First-principles data

Within r²SCAN+rVV10, NiAs-type NiBi (P63/mmc) is found to have a total magnetic moment per atom of 0.0 μB/atom.

Within r²SCAN+rVV10, 6R-TaS2 (remark: the magnetic order is undecided) is found to have a total magnetic moment per atom of 0.1 μB/atom.

Mg2Ni2Ta2O9 (P-3c1) was studied in r²SCAN+U, where its total magnetic moment per atom equals 0.0 μB/atom.

Within r²SCAN+rVV10, Mg2AuInTe4 (I-42m) is found to have a total magnetic moment per atom of 0.0 μB/atom.

Within r2SCAN, BiMnO3 (Pnma) is found to have a total magnetic moment per atom of 0.8 μB/atom. Experiment gives BiMnO3 (perovskite) a saturation moment per atom of 0.72 μB.

Ba5Co5O14 (P-3m1) was studied in r2SCAN, where its total magnetic moment per atom equals 0.5 μB/atom.

BaSnSb2 (P4/nmm) was studied in r2SCAN, where its total magnetic moment per atom equals 0.0 μB/atom.

Within r2SCAN, LiScS2 (R-3m) is found to have a total magnetic moment per atom of 0.0 μB/atom.